Simulation summary

With DFT (LDA), we obtain for triclinic Se$_2$S (P1) ((001) plane strained biaxially by -1.2%) (remark: doubtful) a hole mass (harmonic mean over directions) of 1.217 m_e.

With r²SCAN+D3(BJ), we obtain for orthorhombic BiNS$_2$F$_6$ (Cmmm) (strained +1.5% in shear between [100] and [010]) (remark: doubtful) a hole mass (harmonic mean over directions) of 1.186 m_e.

Calculations on an ultrathin sheet of S4SeTeZr3 with rSCAN yield a hole mass (harmonic mean over directions) of 0.270 m_e.

Calculations on trigonal Hf$_2$CN$_4$ (P$\bar{3}$m1) ((0001) plane strained biaxially by +2%) with SCAN+rVV10 yield a hole mass (harmonic mean over directions) of 1.080 m_e, an energy relative to the unstrained cell of 8.971 meV/atom and a mean in-plane stress, positive in tension of 6.154 GPa.

Calculations on monoclinic LiAsO$_2$ (P2$_1$/m) with TM (remark: doubtful) yield a hole mass (harmonic mean over directions) of 1.488 m_e.

Calculations on Ca3Sc3Sn2TaO14 (P321) (at 6 GPa) with DFT (r2SCAN) yield a hole mass (harmonic mean over directions) of 1.721 m_e.

With vdW-DF-cx, we obtain for monoclinic C$_{14}$H$_8$S$_6$ (P2$_1$/c) a hole mass (harmonic mean over directions) of 2.203 m_e.

Calculations on rhombohedral ordered Ga$_{0.375}$Al$_{0.625}$P$_{0.125}$As$_{0.875}$ (R3m) (under an applied pressure of 1.5 GPa) with MVS yield a hole mass (harmonic mean over directions) of 0.348 m_e.